Calculated properties

With r2SCAN, we obtain for Mn2CoAl [F-43m] (-1.5% biaxial strain parallel to (110)) (remark: doubtful: the run may have ended in a false, metastable or unconverged electronic or spin state) a lowest q = 0 optical phonon frequency ν_opt (minus sign if imaginary) of 167.4 cm-1.
With r2SCAN, we obtain for plattnerite (PbO2) (under uniaxial strain of -0.75% in the [100] direction) a lowest q = 0 optical phonon frequency ν_opt (minus sign if imaginary) of 44.69 cm-1.
With HSEsol, we obtain for LaAgSeS [P3m1] a lowest q = 0 optical phonon frequency ν_opt (minus sign if imaginary) of 12.46 cm-1.
Calculations on Zr2SnS6 [P-3m1] with rVV10 yield a lowest q = 0 optical phonon frequency ν_opt (minus sign if imaginary) of 24.10 cm-1.
With r2SCAN, we obtain for TaRhRu [P63/mmc] a lowest q = 0 optical phonon frequency ν_opt (minus sign if imaginary) of 70.48 cm-1.
With PBEsol, we obtain for InAl3P2Sb2 [R3m] a lowest q = 0 optical phonon frequency ν_opt (minus sign if imaginary) of 40.21 cm-1.
With r2SCAN, we obtain for SrLaZn3In [P3m1] a lowest q = 0 optical phonon frequency ν_opt (minus sign if imaginary) of 67.12 cm-1.
Calculations on SrMgZnN2 [I4mm] with MACE-MPA-0 (machine-learned potential) yield a lowest q = 0 optical phonon frequency ν_opt (minus sign if imaginary) of -212.9 cm-1.